First-principles data

r2SCAN+rVV10 run on Zr5Co in P4/mmm, +1.5% shear strain between [100] and [001] finished: average DOS within approximately ±0.2 eV of the Fermi level = 1.050 states/eV per atom, strain energy = 0.705 meV per atom, shear stress = 0.725 GPa
MS-PBEl run on MoRu in Pmma (remark: doubtful) finished: Fermi velocity averaged over the Fermi surface = 3.597 10⁵ m/s